With r²SCAN, we obtain for MoMnAs2 in Pmn21 a total magnetic moment per atom of 0.77 Bohr magnetons per atom.
Calculations on CuInTe<sub>2</sub> in Pmn2<sub>1</sub>, no. 31 with r2SCAN+rVV10 yield a C<sub>abs</sub>/V of a small sphere in water (400–700 nm) of 10 μm²/μm³ and a C<sub>abs</sub>/V of a small sphere in water (700–1350 nm) of 3.9 μm²/μm³.
With r²SCAN, we obtain for Rb3KBi2O5 in Cm a DOS effective mass m<sub>d</sub>* of the conduction band of 3.3 mₑ, a conduction band effective density of states N<sub>c</sub> at 300 K of 1.5e+20 cm^-3, an energy difference between the first and second conduction bands of 0.53 eV, an effective mass of a hole (m*<sub>h</sub>) of 9.9 mₑ, a m<sub>dh</sub>* of 7.6 mₑ and a hole effective density of states (Nv) at 300 K of 5.2e+20 cm^-3.
With r²SCAN, we obtain for MgPt<sub>2</sub>Cu in I4/mmm, no. 139 a Pt 5d partial density of states at the Fermi level per eV per Pt atom of 0.29 and a Cu 3d partial density of states at the Fermi level per eV per Cu atom of 0.18.
With r2SCAN+rVV10, we obtain for K<sub>3</sub>Mg<sub>2</sub>Cl<sub>6</sub>F in I4/mmm, no. 139 a ΔE<sub>f</sub> of -2.46 eV per atom.
With r²SCAN, we obtain for ScV<sub>6</sub>Sn<sub>4</sub> in R-3m, no. 166 a per-atom electron population of the occupied Sc(3d) states of 2.0, a normalized first moment of the occupied Sc 3d projected density of states about E<sub>F</sub> of -1.83 eV, a per-atom electron population of the occupied V(3d) states of 4.0, a normalized first moment of the occupied V 3d projected density of states about E<sub>F</sub> of -1.55 eV, a per-atom electron population of the occupied Sn(5s) states of 1.4 and a normalized first moment of the occupied Sn 5s projected density of states about E<sub>F</sub> of -8.11 eV.
Calculations on SrVSbO6 in P-31c with r²SCAN yield a band-gap shift per unit pressure of 8.6 meV/GPa, a calculated band-gap deformation potential dE_g/d ln V of -0.79 eV, a calculated change in the smallest direct energy gap per unit volumetric strain of -0.94 eV and a bulk modulus −V(∂P/∂V) of 92.9 GPa.
Calculations on Sc<sub>2</sub>Ni<sub>3</sub>Ru in R-3m, no. 166 with r²SCAN yield a real part of the dielectric function at 633 nm of -10 and an imaginary part of the dielectric constant at a wavelength of 633 nm of 27.
Calculations on Ca<sub>4</sub>RuO<sub>6</sub> in R-3c, no. 167 with r²SCAN yield a per-atom electron population of the occupied Ru(4d) states of 5.9, a Ru 4d-band center vs. VBM (occupied states) of -4.08 eV, a per-atom electron population of the occupied O(2p) states of 5.2 and an O 2p-band center vs. VBM (occupied states) of -3.66 eV.
Calculations on YAgSe<sub>2</sub> in P3m1, no. 156 with r2SCAN + spin-orbit coupling yield a SO split-off energy of 0.26 eV, a valence-band spin splitting of 0.00 meV, a linear-in-k valence-band spin-splitting parameter of 0.11 eV Å, a conduction band spin-splitting energy of 0.00 meV and a k-linear conduction-band spin-splitting coefficient of 0.06 eV Å.
Calculations on B2 RhGa in Pm-3m, no. 221 with r²SCAN yield a ħω_p of 5.32 eV, an rms electron group velocity at E<sub>F</sub> of 7.08 ×10⁵ m/s and a ρ<sub>0</sub> × λ of 14.3 ×10⁻¹⁶ Ω m².
With r²SCAN, we obtain for CaCu<sub>5</sub>In in I-4m2, no. 119 a reflectivity for light of wavelength 450 nm of 51 %, a reflectivity for light of wavelength 550 nm of 65 %, a reflectivity for light of wavelength 633 nm of 77 % and a reflectivity for light of wavelength 650 nm of 78 %.
Calculations on KLiI<sub>2</sub> in Cmcm, no. 63 with r2SCAN+rVV10 yield a calculated minimum direct band gap with spin-orbit coupling of 4.25 eV.
Calculations on Y<sub>2</sub>ZrAl in Imm2, no. 44 with r²SCAN yield an imaginary part of the interband dielectric function at 3 eV of 13 and an imaginary part of the interband dielectric function at 5 eV of 6.1.
Calculations on HfNiRhIr in Pmmm, no. 47 with r²SCAN yield a reflectivity for light of wavelength 450 nm of 59 %, a reflectivity for light of wavelength 550 nm of 50 %, a reflectivity for light of wavelength 633 nm of 48 % and a reflectivity for light of wavelength 650 nm of 47 %.
With r2SCAN+U, we obtain for Co-1212 (Sr<sub>2</sub>YCu<sub>2</sub>CoO<sub>7</sub>) a Pugh ratio (K/G) of 2.04, a v<sub>l</sub> of 6.16 km s⁻¹, a shear sound velocity of 3.35 km s⁻¹, an average speed of sound of 3.74 km s⁻¹, a Debye temperature (Θ<sub>D</sub>) of 476 K and a minimum phonon thermal conductivity of 1.3 W/mK.